Simulation summary

With DFT (r2SCAN), we obtain for a (001) slab of tetragonal Ra$_3$In$_2$O$_5$F$_2$ (I4/mmm) an ionization energy of 3.33 eV.

Calculations on a (10$\bar{1}$4) slab of rhombohedral BaThN$_2$ (R$\bar{3}$m) with DFT (r2SCAN) yield an ionization energy of 2.37 eV.

Calculations on a (0001) slab of rhombohedral NaCaCl$_3$ (R$\bar{3}$) with r²SCAN+rVV10 yield an ionization energy of 7.60 eV.

With r²SCAN+D4, we obtain for a (10$\bar{1}$) slab of monoclinic C$_{12}$TeF$_{10}$ (P2$_1$) an ionization energy of 5.78 eV.

With DFT (r2SCAN), we obtain for a (110) slab of orthorhombic La$_3$GaO$_6$ (Cmc2$_1$) an ionization energy of 4.96 eV.

With DFT (r2SCAN), we obtain for a (201) slab of tetragonal Ba$_4$OF$_6$ (P4$_2$/nmc) an ionization energy of 4.29 eV.

Calculations on a (011) slab of low-cristobalite GaPO$_4$ with DFT (r2SCAN) yield an ionization energy of 8.23 eV.

Calculations on the (010) surface of Li2BeSiO4 (Pc) with r²SCAN+rVV10 yield an ionization energy of 6.61 eV.

With DFT (r2SCAN), we obtain for a (001) slab of orthorhombic BaGaH$_5$ (Pmn2$_1$) an ionization energy of 6.42 eV.

With DFT (r2SCAN), we obtain for a (130) slab of tetragonal Ca$_4$ZnO$_5$ (I4) an ionization energy of 4.19 eV.

With DFT (r2SCAN), we obtain for a (011) slab of orthorhombic K$_2$S$_3$O$_6$ (Pnma) an ionization energy of 5.60 eV.

Calculations on a (001) slab of stannite Cu$_2$MnGeTe$_4$ with DFT (r2SCAN) yield an ionization energy of 5.13 eV.

Calculations on a (001) slab of orthorhombic Sr$_2$Si with DFT (r2SCAN) yield an ionization energy of 2.47 eV.

With r²SCAN+rVV10, we obtain for a (010) slab of triclinic C$_{14}$H$_{12}$N$_4$S$_2$F$_2$ (P$\bar{1}$) an ionization energy of 5.55 eV.

With r²SCAN+rVV10, we obtain for a (001) slab of tetragonal CaAg$_2$SnS$_4$ (I$\bar{4}$2m) an ionization energy of 5.94 eV.

Calculations on a (01$\bar{1}$1) slab of trigonal Ba$_2$MnF$_6$ (P$\bar{3}$m1) with r²SCAN+U yield an ionization energy of 5.32 eV.

With DFT (r2SCAN), we obtain for the (121) surface of orthoferrite SmFeO3 (Pnma) (remark: 4f levels left out) an ionization energy of 5.31 eV.

With DFT (r2SCAN), we obtain for the (110) surface of Al2TeSe2 (I41md) an ionization energy of 5.62 eV.

Calculations on a (10$\bar{1}$4) slab of rhombohedral LaFeO$_3$ with DFT (r2SCAN) yield an ionization energy of 5.25 eV.

Calculations on a (001) slab of tetragonal Rb$_2$CaCl$_4$ (I4/mmm) with r²SCAN+rVV10 yield an ionization energy of 6.76 eV.

With DFT (r2SCAN), we obtain for a (311) slab of spinel CdAl$_2$O$_4$ (Fd$\bar{3}$m) an ionization energy of 5.92 eV.

Calculations on a (0001) slab of rhombohedral Bi$_2$Sn$_3$Te$_6$ (R$\bar{3}$m) with r²SCAN+rVV10 yield an ionization energy of 4.84 eV.

With r²SCAN+rVV10, we obtain for a (100) slab of cubic Na$_3$AsS$_4$ (I$\bar{4}$3m) an ionization energy of 6.27 eV.

With DFT (r2SCAN), we obtain for a (103) slab of tetragonal Ba$_2$LaCu$_2$TaO$_8$ (P4/mmm) an ionization energy of 4.90 eV.

Calculations on a (0001) slab of trigonal ScCrTeO$_6$ (P$\bar{3}$1c) with DFT (r2SCAN) yield an ionization energy of 6.77 eV.

With r²SCAN+rVV10, we obtain for a (111) slab of monoclinic SrY$_2$Te$_4$ (P2/m) an ionization energy of 5.15 eV.

With r²SCAN+rVV10, we obtain for the (100) surface of Ca3UAs4 (I4/mmm) an ionization energy of 4.34 eV.

With DFT (r2SCAN), we obtain for a (101) slab of tetragonal Sr$_5$Cu$_2$O$_8$ (I4/mmm) an ionization energy of 4.73 eV.

Calculations on a (11$\bar{2}$0) slab of rhombohedral Zn$_5$Se$_4$S (R3m) with r²SCAN+rVV10 yield an ionization energy of 6.01 eV.

With r²SCAN+rVV10, we obtain for a (310) slab of orthorhombic Bi$_2$SiO$_5$ (Cmc2$_1$) an ionization energy of 6.13 eV.

Calculations on the (123) surface of HgMoO4 (I41/a) with DFT (r2SCAN) yield an ionization energy of 7.75 eV.

With DFT (r2SCAN), we obtain for the (0001) surface of ilmenite NaSbO3 (R-3) an ionization energy of 5.63 eV.